r²SCAN predicts that PbCl2-type barium iodide ((001)-plane biaxial strain: +4.5%) has an energy relative to the unstrained cell of 15.53 meV/atom and a mean in-plane stress, positive in tension of 1.223 GPa.

PET-OMat-S+D3(BJ) (machine-learned potential) predicts that wurtzite gallium nitride (P63mc) ((0001)-plane biaxial strain: -0.75%) has an energy relative to the unstrained cell of 1.700 meV/atom and a mean in-plane stress, positive in tension of -3.157 GPa.

PET-MAD-S 1.6 (machine-learned potential) predicts that a two-dimensional (2D) nanosheet of tungsten disulfide (WS2) (under an in-plane biaxial strain of +1%) has an energy relative to the unstrained cell of 3.723 meV/atom and a mean in-plane stress, positive in tension of 1.999 N/m.

PBEsol gives a sheet of As2Te3 (+1.5% uniaxial strain along a shortest lattice vector, other dimensions held) an energy relative to the unstrained cell of 1.277 meV/atom and a uniaxial stress, positive in tension of 0.755 N/m.

PBEsol predicts that L10 CuNi (+3% uniaxial deformation along [100], cell otherwise fixed) has an energy relative to the unstrained cell of 8.605 meV/atom and a uniaxial stress, positive in tension of 8.059 GPa.

PBE predicts that lead-tin yellow type I (Pb2SnO4) (P42/mbc) (+2.4% (100) biaxial strain, out-of-plane dimension fixed) (remark: doubtful) has an energy relative to the unstrained cell of 6.398 meV/atom.

SevenNet-0 (machine-learned potential) gives zinc-blende gallium antimonide ((001)-plane biaxial strain: +3%) an energy relative to the unstrained cell of 8.601 meV/atom and a mean in-plane stress, positive in tension of 1.470 GPa.

MACE-MPA-0 (machine-learned potential) gives ScInAlN3 (P3m1) (+1.5% uniaxial strain along [11-20]) an energy relative to the unstrained cell of 2.124 meV/atom and a uniaxial stress, positive in tension of 4.101 GPa.

MACE-MPA-0 (machine-learned potential) predicts that a two-dimensional (2D) nanosheet of AuAlSe2 (under an in-plane biaxial strain of +0.75%) (remark: doubtful: it relaxed to a cell whose proportions differ from the given one's by over 8%) has an energy relative to the unstrained cell of 0.704 meV/atom and a mean in-plane stress, positive in tension of 0.327 N/m.

PBEsol gives ordered Si0.5Ge0.5 (Imm2) (-1.6% strain applied along the [100] axis) an energy relative to the unstrained cell of 2.629 meV/atom and a uniaxial stress, positive in tension of -2.420 GPa.

MACE-MPA-0 (machine-learned potential) gives TiGeSi (C2/c) (+2% uniaxial deformation along [001], cell otherwise fixed) an energy relative to the unstrained cell of 5.746 meV/atom and a uniaxial stress, positive in tension of 5.972 GPa.

CHGNet 0.3.0 (machine-learned potential) predicts that silicon carbide (SiC) (P63/mmc) (+2% uniaxial deformation along [11-20], cell otherwise fixed) has an energy relative to the unstrained cell of 4.673 meV/atom and a uniaxial stress, positive in tension of 9.690 GPa.

MACE-MPA-0 (machine-learned potential) predicts that ordered Sc0.875Al0.125N (C2/m) (+0.5% strain applied along the [010] axis) has an energy relative to the unstrained cell of 0.317 meV/atom and a uniaxial stress, positive in tension of 1.833 GPa.

PET-OMAD-S (machine-learned potential) gives Ba2YTi3O8 (P4/mmm) (+3% shear strain between [001] and [100]) an energy relative to the unstrained cell of 3.402 meV/atom and a shear stress of 2.893 GPa.

PET-MAD-S 1.6 (machine-learned potential) gives HT-clinoenstatite magnesium metasilicate (+3% (001) biaxial strain, out-of-plane dimension fixed) an energy relative to the unstrained cell of 13.81 meV/atom and a mean in-plane stress, positive in tension of 6.146 GPa.

LDA gives ordered Ga0.5Al0.5As0.5Sb0.5 (P3m1) (+0.8% strain applied along the [0001] axis) an energy relative to the unstrained cell of 0.656 meV/atom and a uniaxial stress, positive in tension of 1.027 GPa.